Calculations on monoclinic ordered Sn2Se0.5S2.5 (C2/m) (at 300 K) with r2SCAN+rVV10 (remark: metallic, and in good metals electrons carry most of the heat; the lattice part leaves out scattering by electrons, so may be too high) yield a κ_lat (a axis) of 1.0 W m⁻¹ K⁻¹, a LTC along the b-axis of 2.3 W m⁻¹ K⁻¹ and a c-axis phonon thermal conductivity kph of 0.63 W m⁻¹ K⁻¹.
Calculations on monoclinic CuGeS3 (P2_1/m) (at 600 K) with r2SCAN+rVV10 (remark: metallic, and in good metals electrons carry most of the heat; the lattice part leaves out scattering by electrons, so may be too high) yield a lattice thermal conductivity κL of 2.8 W m⁻¹ K⁻¹, a lattice contribution to thermal conductivity in the isotopically pure limit of 2.9 W m⁻¹ K⁻¹, a κL at 100 nm grain size of 2.3 W m⁻¹ K⁻¹, a lattice contribution to the thermal diffusivity of 1.4 mm²/s, a heat capacity at constant volume (Cv) of 1.96 MJ/(m³ K) and a heat-capacity-weighted phonon–phonon linewidth in per cent of frequency of 4.0.
Calculations on CuSi2P3 (Imm2) (at 300 K) with DFT-r2SCAN yield a κ_lat (a axis) of 37 W m⁻¹ K⁻¹, a LTC along the b-axis of 27 W m⁻¹ K⁻¹ and a c-axis phonon thermal conductivity kph of 24 W m⁻¹ K⁻¹.
With DFT-r2SCAN, we obtain for monoclinic Ba3P14 (P2_1/c) (at 600 K) a lattice thermal conductivity κL of 0.46 W m⁻¹ K⁻¹, a lattice contribution to thermal conductivity in the isotopically pure limit of 0.46 W m⁻¹ K⁻¹, a κL at 100 nm grain size of 0.43 W m⁻¹ K⁻¹, a lattice contribution to the thermal diffusivity of 0.30 mm²/s, a heat capacity at constant volume (Cv) of 1.54 MJ/(m³ K) and a heat-capacity-weighted phonon–phonon linewidth in per cent of frequency of 7.8.
With r2SCAN+rVV10, we obtain for CaSnS2 (P21/m) (at 300 K) a κ_lat (a axis) of 2.2 W m⁻¹ K⁻¹, a LTC along the b-axis of 2.8 W m⁻¹ K⁻¹ and a c-axis phonon thermal conductivity kph of 1.2 W m⁻¹ K⁻¹.
With r2SCAN+rVV10, we obtain for orthorhombic Ag3Er2CsTe5 (Cmcm) (at 300 K) a κ_lat (a axis) of 0.92 W m⁻¹ K⁻¹, a LTC along the b-axis of 0.56 W m⁻¹ K⁻¹ and a c-axis phonon thermal conductivity kph of 0.68 W m⁻¹ K⁻¹.
Calculations on hexagonal CuY3GeS7 (P6_3) (at 300 K) with DFT-r2SCAN yield a κ_lat (a axis) of 1.9 W m⁻¹ K⁻¹, a LTC along the b-axis of 1.9 W m⁻¹ K⁻¹ and a c-axis phonon thermal conductivity kph of 2.3 W m⁻¹ K⁻¹.
With DFT-r2SCAN, we obtain for Sr3AgSbO6 (R-3c) (at 300 K) a lattice thermal conductivity κL of 2.4 W m⁻¹ K⁻¹, a lattice contribution to thermal conductivity in the isotopically pure limit of 2.4 W m⁻¹ K⁻¹, a κL at 100 nm grain size of 1.9 W m⁻¹ K⁻¹, a lattice contribution to the thermal diffusivity of 1.0 mm²/s, a heat capacity at constant volume (Cv) of 2.35 MJ/(m³ K) and a heat-capacity-weighted phonon–phonon linewidth in per cent of frequency of 3.3.